First-principles data

pristine Ta(110), surface Ta atom (bonded to 10 Ta, and to O of the adsorbate; level with the adsorbate-free surface's top heavy atom; one of 2 alike) beside intact adsorbed HCOOH, adsorbed at an areal density of 0.81/nm² by r2SCAN ΔSCF on r2SCAN+rVV10 geometries -> Ta 4f7/2 core-level binding energy relative to E_F (calibrated against one experimental peak) 22.24 eV, tantalum 4f7/2 core-electron binding energy shift (ΔCEBE) from the same level in the substrate 0.68 eV, Ta 4f7/2 initial-state shift vs. the substrate line 0.80 eV, screening component of the substrate-referenced tantalum 4f7/2 binding-energy shift -0.12 eV
bare (-111)-oriented monoclinic ZrO2 surface, ordered monolayer of the phosphonic acid C6H6F9O3P (R-PO(OH)2 → RPO3H* + H*, R = 1H,1H,2H,2H-perfluorohexyl, H* on a surface anion) by BEEF-vdW on rev-vdW-DF2 geometries (remark: not checked against measurements; a small difference, which magnifies errors; at one density or more, protons moved, so the layer isn't quite the equation's product) -> reaction energy per additional molecule as coverage goes from 2.25 to 3.38 nm⁻² (negative if favourable) -2.3 eV
alpha-cristobalite SiO2 (101) surface carrying 4.9 × 10¹⁴ single silanols/cm², band of the antisymmetric Hf-Cl stretch of Cl bonded to Hf (one mode per cell) at the reacting site after the step Hf-O-H* + HfCl4 → Hf-O-HfCl3* + HCl (earlier: HfCl4 binds at O-H and loses Cl as HCl, then H2O replaces the grafted group's Cl with OH, releasing HCl (three times)), lateral cell size 1.6 nm² by DFT (PBEsol) (remark: such values missed their lab check in r2SCAN+rVV10; the product may have lower forms; less sure, as it couples to atoms that were held) -> harmonic vibrational frequency 306 1/cm
reaction Al(C2H5)(Cp)* → Al(Cp)* + C2H5* on Al-terminated Ni2Al3(10-11) by optB88-vdW//rev-vdW-DF2 (remark: the same calculation in rev-vdW-DF2 missed its lab check; an adsorbate's ring lies on the surface, and has nearly left its metal; the barrier may be far too high, as the path may not begin at the reactant's lowest pose) -> transition-state energy relative to the adsorbed reactant 0.72 eV
alpha-Al2O3, Mn_Al, charge 0, spin 2, about C1 symmetry, nucleus: O with 3 Al at 1.83 to 1.94 Å and 1 Mn at 1.96 Å, 1.96 Å from the atom with the most spin by HSE06 hybrid DFT -> isotropic hyperfine parameter a for ¹⁷O -8.86 MHz, ¹⁷O dipolar hyperfine coupling T (A∥ = a_iso + 2T) -1.04 MHz, quadrupolar coupling constant χ of oxygen-17 2.24 MHz, asymmetry parameter η 0.41, site spin magnetisation (Voronoi-cell integration) 0.065 electrons, s-orbital spin population in the atom's PAW sphere 0.004 electrons
the aqueous cleavage of the Si-O bond of Si(OSiH3)2(OH)-OH (a cluster model of SiO2) by acid hydrolysis with H3O⁺, 3 further explicit waters, etchant at 1 mol/L, associative path by ωB97M-V/SMD//B3LYP-D4 (remark: this method missed its lab check; probably too high, as the hydronium must stay beside the bond) -> ΔG_RC relative to isolated reactants (T = 25 °C) 36.2 kJ mol⁻¹, Gibbs free energy of the first transition state (Si-O bond formation) relative to the separated reactants at 25 °C 71.9 kJ mol⁻¹, Gibbs free energy of the intermediate (adduct) relative to the separated reactants at 25 °C 65.6 kJ mol⁻¹, ΔG(isolated reactants → transition state 2) for cleavage of the Si–O bond at 25 °C 69.8 kJ mol⁻¹, Gibbs free energy change from the separated reactants to the product complex at 25 °C 36.1 kJ mol⁻¹
diamond-cubic Ge (Fd-3m), S on Ge's site next to a vacancy of Ge, at the measured lattice, charge 0, atom: Ge with 1 S at 2.42 Å and 3 Ge at 2.45 to 2.48 Å, 2.4 Å from the defect by HSE06 ΔSCF on r2SCAN geometries (remark: such values missed their lab check; the ground state's spin is unsure; one k-point can split like atoms by about 0.3 eV) -> binding-energy shift of the Ge 2p photoemission peak from its position in the defect-free material 0.64 eV
reaction Mo(PhEt)2* → Mo(PhEt)* + PhEt* on Mo(110) precovered with 0.6 PhEt per nm², 1.75 nm² cell, PhEt: ethylbenzene by harmonic transition-state theory on optB88-vdW//rev-vdW-DF2 (remark: the same calculation in rev-vdW-DF2 missed its lab check on clean surfaces' barriers; the path may rise further; any barrier to entering the layer is left out; only an estimate, as no saddle converged; may be too fast, as any rise to the separated fragments isn't counted) -> common logarithm of the reaction probability per surface collision from the gas phase at 300 °C, layer blocking not included 0.0
Ga3AlP4 (P-43m, No. 215), Au_i, alloy with ordered site occupancies by DD-RSH-CAM -> nearest-neighbour Au–P distance, charge state +1 2.39 Å, nearest-neighbour Au–P distance, charge state -1 2.29 Å
Al(iPr-amd)Cl2* -> AlCl2* + iPr-amd* on the Al-terminated (100) surface of NiAl, iPr-amd: N,N'-diisopropylacetamidinate by harmonic transition-state theory on r2SCAN+rVV10//rev-vdW-DF2 (remark: the same calculation in rev-vdW-DF2 missed its lab check on barriers; the barrier may be far too high, as the path may not begin at the reactant's lowest pose) -> log₁₀ of the forward rate constant k_f (s⁻¹) at 200 °C 6.0, log₁₀ of the forward rate constant k_f (s⁻¹) at 300 °C 7.4, log₁₀ of the forward rate constant k_f (s⁻¹) at 400 °C 8.3, log10 k_b (s⁻¹ per site, unit coverages) at 300 °C 5.2, log10 of the reactive sticking probability at 300 °C 0.0
H–Si(100)-2×1 (two H per dimer, one on each Si), ordered monolayer of the alkene C9H10 (Si-H* + R-CH=CH2 → Si-CH2CH2R*, R = benzyl), packing density 3.38 molecules/nm², 2 per supercell by BEEF-vdW on rev-vdW-DF2 geometries (remark: this kind of calculation missed its lab check; such changes were mostly too negative) -> work function shift relative to the uncoated surface, from the vacuum potential step in the absence of band bending -0.54 eV
amorphous In-Zn mixed oxide with a molar In-to-Zn ratio of 2:1, O atom (of a hydroxyl; neighbours Zn at 2.08 Å (which has 5 O), In at 2.17 Å (6 O), In at 2.32 Å (6 O); H at 0.981 Å; 0.98 Å from the defect) at interstitial H (charge -1; as a hydroxyl; nearest metals In at 2.2 Å, In at 2.5 Å, Zn at 2.5 Å, In at 2.9 Å and Zn at 3.2 Å) by r2SCAN meta-GGA (remark: not checked against measurements; a learned potential made the glass; it may ionize in a larger cell; metals trap two of the electrons, and in HSE06 such forms are almost never as stable as charge +1; without the cell's charged background, about 0.2 eV higher per unit of positive charge; with the core hole its sign may differ) -> O 1s binding energy shift in the initial-state approximation, relative to the O mean in the pristine film 0.90 eV, initial-state contribution to the O 1s binding energy shift, referenced to the same atom with no defect present 0.92 eV